Simulation summary

Crystal  Case  Theory  Remark  Zn 1s binding energy shift without final-state effects, relative to the Zn average in the defect-free film [eV]  Initial-state zinc 1s core-electron binding energy minus that of the same atom without the defect [eV]
a-InGaZnO4 at a low density of 4.75 g/cm³  Zn atom (bonded to 4 O; 3.93 Å from the defect) at an O vacancy holding two H (charge 0; as two H on metals; the missing O was bonded to 2 In and 1 Ga; nearest metals Ga at 1.9 Å, In at 2.3 Å, In at 2.3 Å, In at 3.5 Å and Zn at 4.0 Å)  DFT-r2SCAN  not checked against measurements; a learned potential made the glass; with the core hole its sign may differ  -0.12  0.06